Computed values

When Nb at the Σ9 (221)[1-10] symmetric tilt grain boundary in bcc Mo (one solute atom per 0.89 nm²) is calculated with r2SCAN (remark: this method missed its lab check), the segregation energy from a substitutional site in bulk Mo (negative if bound) (most stable site) is -0.50 eV.